First-principles data

compound & space group & system & functional & remark & result \\
\hline
gaseous SnCl2(NCMe) & - & name: (acetonitrile)dichlorotin & binary-encounter-Bethe (BEB) theory on Hartree-Fock orbitals with an ωB97M-V threshold & this method missed its lab check & peak electron-impact TICS 15.9 Å² \\
fluorinated anatase TiO2(101), with 5.2 terminal F and 5.2 bridging F per nm² & - & etch step *TiF2 + *O + HF(g) + H2O(g) → *TiF2-F + *O-H + H2O(g), where F is shared with Ti (HF splitting its H-F bond over TiF2 and O, with H2O as the proton's relay), surface unit cell of 1.16 nm² & RPBE//r²SCAN+rVV10 & not checked against measurements & pre-reaction coadsorption energy of both molecules, negative when bound 0.01 eV; energy of the separated products relative to the separated reactants 1.29 eV \\
Mo & Im$\bar{3}$m, cubic & substitutional-interstitial Ta-O pair (Ta on the Mo site), 108-site cell, d$_{pair}$ = 1.94 Å, 3 host neighbors in common, CN(O–Mo) = 4 & RPBE on rescaled r²SCAN geometries & not checked against measurements & binding energy of the complex (positive if association is favoured) 0.008 eV \\
pristine Ni(111) & - & ordered monolayer of the amine C18H39N (R-NH2 → RNH2*, R = octadecyl), 4.81 molecules/nm², 1 per cell & optB88-vdW on rev-vdW-DF2 geometries & not checked against measurements; noisy by about 0.05 eV & work function of the bare surface 5.39 eV \\